Simulation summary

When polar orthorhombic Hf0.5Zr0.5O2 (space group 29) with cation-site Ba at 6.25% and compensating O vacancies on 3.12% of the O sublattice (in-plane lattice fixed to the polar phase's (111) plane at -2% biaxial strain, most stable orientation of this phase, one Hf15Zr15Ba2O62 special quasirandom structure) is calculated with HSE06 on r2SCAN+rVV10 geometries (remark: not checked against measurements), the calculated bandgap (counting any defect levels) is 5.36 eV.